With DFT (r2SCAN), we obtain for rhombohedral YCeSeS (space group R3m) a mean Bader basin volume (Ce) of 22.2 Å³, a mean Bader basin volume (Y) of 15.7 Å³, a mean Bader basin volume (Se) of 31.6 Å³ and a mean Bader basin volume (S) of 27.1 Å³.

With DFT (r2SCAN), we obtain for monoclinic IrIn3Sn intermetallic (space group C2/m) a mean Bader basin volume (Ir) of 24.5 Å³, a mean Bader basin volume (In) of 23.6 Å³ and a mean Bader basin volume (Sn) of 25.2 Å³.